PBE run on RbO4Cl (No. 216), on the lattice of CsO4Cl finished: avg. NN distance r_NN = 1.792 Å, mean distance between the rubidium site and the 12 closest atoms = 3.414 Å
r2SCAN run on ScAgSe2 (No. 19), on the lattice of LuAgSe2 finished: avg. NN distance r_NN = 2.735 Å, mean distance between the scandium site and the 6 closest atoms = 2.792 Å